{"formula": "H-saturated Si(110) (one H bonded to each top Si atom) after 1.6 HF per nm² have been adsorbed", "case": "reaction HF(g) → HF(surface, split or whole), 1.25 nm² cell", "xc": "r2SCAN+rVV10", "remark": "this method missed its lab check on metals; a rebuilt layer, which a real surface needn't reach", "mean reaction energy between 0.8 nm⁻² and this coverage [eV]": -1.46}
{"formula": "7.5 HF nm⁻² on initially bare hexagonal La2O3(0001)", "case": "reaction HF(g) → HF(surface, split or whole), 1.20 nm² cell", "xc": "RPBE//r2SCAN+rVV10", "remark": "not checked against measurements; a rebuilt layer, which a real surface needn't reach", "avg. reaction energy, zero to current coverage [eV]": -2.03, "mean reaction energy between 5.8 nm⁻² and this coverage [eV]": -2.06}